First-principles data

formula; case; functional; remark; reaction energy for desorption [eV]
H-covered diamond(110); reaction H* → H(g) (desorption of a radical) at a surface C atom, 1.07 nm² cell; r2SCAN+rVV10; not checked against measurements; 4.19
otherwise clean InAs(001)-β2(2×4) surface; reaction C2H5* → C2H5(g) (desorption of a radical) at a surface In atom at the trench's edge, one As neighbor left uncapped, A_cell = 2.96 nm²; HSE06-D3(BJ)//r2SCAN+rVV10; not checked against measurements; 1.23
otherwise uncovered (110) surface of GaSb; reaction In(CH3)2* → InCH3* + CH3(g) (desorption of a radical) at a surface Sb atom, in-plane supercell area 1.58 nm²; HSE06-D3(BJ)//r2SCAN+rVV10; "not checked against measurements; its electronic state is in doubt"; 2.40
otherwise H-covered InN(000-1); reaction CH3* → CH3(g) (desorption of a radical) at a surface N atom, H on three top atoms in four, a neighbouring N bears H, 1.30 nm² cell; HSE06-D3(BJ)//r2SCAN+rVV10; not checked against measurements; 3.80